DFT results

We ran r2SCAN on ScNbRh₆ in No. 225 and found that its ε2^inter(0.5 eV) is 41, its ε2^inter(0.75 eV) is 38, its ε2^inter(1 eV) is 56, its ε2^inter(1.25 eV) is 44, its ε2^inter(1.5 eV) is 49 and its ε2^inter(2 eV) is 38.
When Ag₃SnSe₂S₂ in No. 5 is calculated with r2SCAN+rVV10, the ε2^inter(3 eV) is 2.7 and the ε2^inter(5 eV) is 7.3.